First-principles data

| formula | symmetry | case | functional | result |
|---|---|---|---|---|
| MnFe₂Pt | R-3m | lattice parameters set to MnFe₂Ni values | r²SCAN | average nearest-neighbor distance 2.542 Å; mean distance d_avg of the 12 nearest atoms from the Pt site 2.609 Å |
| IrSi₂ | P-62m | lattice parameters set to IrGa₂ values | PBEsol | average nearest-neighbor distance 2.583 Å; avg. 1NN shell distance (Si site) 2.799 Å |
| Ti₃CuN | P6₃/mmc | lattice parameters set to Ti₃AuN values | r²SCAN | average nearest-neighbor distance 2.226 Å; mean distance d_avg of the 12 nearest atoms from the Cu site 2.914 Å |
| Cu₃Sn | P6₃/mmc | +3% biaxial strain in (11-20), no Poisson relaxation | r²SCAN | average nearest-neighbor distance 2.634 Å; shortest Cu–X distance (X in the first shell) 2.585 Å; largest Cu–ligand distance in the first coordination shell 3.071 Å |
| SrGa2 | P6/mmm | on the lattice of LaGa2 | r²SCAN | average nearest-neighbor distance 2.768 Å; mean distance d_avg of the 12 nearest atoms from the Sr site 3.346 Å |
| RbHgF | P4/nmm | lattice parameters set to CsHgF values | r²SCAN | average nearest-neighbor distance 2.803 Å; mean distance d_avg of the 5 nearest atoms from the Rb site 2.920 Å |
| Y₂C electride | R-3m | +1.6% biaxial strain in (0001), no Poisson relaxation | r²SCAN | average nearest-neighbor distance 2.510 Å; shortest C–X distance (X in the first shell) 2.510 Å; largest C–ligand distance in the first coordination shell 2.510 Å |
| Na₃Li₃TePo₂ | Imm2 | +2.25% [001] uniaxial strain, lateral dimensions fixed | r²SCAN | average nearest-neighbor distance 3.057 Å; shortest Na–X distance (X in the first shell) 3.048 Å; largest Na–ligand distance in the first coordination shell 3.702 Å |